DFT results

A neutral Cu-on-Pd antisite defect (CuPd) (next to 6 Cu, 3 In and 3 Pd) in Cu₃In₂Pd₄ (C2/m) (relative to the pure elements, supercell of 36 atoms) was studied in DFT-PBEsol, where its defect formation enthalpy ΔH_f equals 0.63 eV. Within DFT-HSE06, a neutral Hf-on-Zn antisite (site 3 of 3) in Hf6CuZn5 (C2/m) (24-atom cell, from the pure elements) (remark: doubtful: it includes the strain energy of another functional's geometry) is found to have a defect formation enthalpy ΔH_f of 1.92 eV. Within SCAN, a neutral As-on-S antisite defect (AsS) (next to 2 As and 1 In) in a sheet of AsInS₃ (relative to the pure elements, supercell of 20 atoms) (remark: doubtful: it includes the strain energy of another functional's geometry) is found to have a defect formation enthalpy ΔH_f of 1.30 eV. A neutral Cs-site vacancy (VCs) in CdCsCuSe₂ (C2/m) (relative to the pure elements, supercell of 30 atoms) was studied in optPBE-vdW (remark: doubtful: it includes the strain energy of another functional's geometry), where its defect formation enthalpy ΔH_f equals 3.34 eV. A neutral Y-site vacancy (VY) (next to 2 Bi, 3 Ga and 10 Y) in Bi₃Ga₃Y₁₀ (P6̄2m) (relative to the pure elements, supercell of 32 atoms) was studied in BEEF-vdW (remark: doubtful: it includes the strain energy of another functional's geometry), where its defect formation enthalpy ΔH_f equals 3.11 eV. A neutral Zn vacancy (next to 4 Se) in Zn4Se3Te (Amm2) (32-atom cell, from the pure elements) was studied in DFT (LDA) (remark: doubtful: it includes the strain energy of another functional's geometry), where its defect formation enthalpy ΔH_f equals 2.99 eV. Within PET-MAD-S 1.6 (machine-learned potential), a neutral B vacancy in MgRh3B (Pm-3m) (35-atom cell, from the pure elements) is found to have a defect formation enthalpy ΔH_f of 0.84 eV. Within SevenNet-l3i5 (machine-learned potential), a neutral As-on-In antisite defect (AsIn) (next to 1 As and 3 P) in AsIn₂P (Pca2₁) (relative to the pure elements, supercell of 32 atoms) is found to have a defect formation enthalpy ΔH_f of 0.40 eV. A neutral Bi-site vacancy (VBi) (6-fold site) in graţianite (Bi₂MnS₄) (relative to the pure elements, supercell of 28 atoms) was studied in DFT-PBEsol (remark: not the ground state), where its defect formation enthalpy ΔH_f equals 1.19 eV. A neutral N interstitial in HfZr5C5 (P-1) (33-atom cell, from the pure elements) was studied in DFT-r2SCAN, where its defect formation enthalpy ΔH_f equals -4.66 eV. Within DFT-r2SCAN, a neutral Zn vacancy (site 1 of 4) in ZrTi3Zn8 (P3m1) (36-atom cell, from the pure elements) is found to have a defect formation enthalpy ΔH_f of 1.83 eV. Within DFT-r2SCAN, a neutral Al-on-As antisite defect (AlAs) (next to 1 Al and 3 Ga) in AlAs₂Ga₃N₂ (Pm) (relative to the pure elements, supercell of 32 atoms) is found to have a defect formation enthalpy ΔH_f of 1.88 eV. Within DFT-PBEsol, a neutral Ti-on-Pb antisite defect (TiPb) (site 1 of 3) in Hf₂O₉Pb₃Ti (P3m1) (relative to the pure elements, supercell of 30 atoms) is found to have a defect formation enthalpy ΔH_f of -0.27 eV. Within TM, a neutral Ga-site vacancy (VGa) (site 5 of 8) in a sheet of Ga₄SSeTe₂ (relative to the pure elements, supercell of 32 atoms) (remark: doubtful: it includes the strain energy of another functional's geometry) is found to have a defect formation enthalpy ΔH_f of 2.34 eV. A neutral In interstitial (Inᵢ) in In₂RhS₄ (Imma) (relative to the pure elements, supercell of 28 atoms) was studied in DFT-r2SCAN, where its defect formation enthalpy ΔH_f equals 0.79 eV. A neutral H interstitial (Hᵢ) in Ag₃Ba₂Bi₄Y (P4̄m2) (relative to the pure elements, supercell of 30 atoms) was studied in vdW-DF2 (remark: doubtful: it includes the strain energy of another functional's geometry), where its defect formation enthalpy ΔH_f equals -0.48 eV.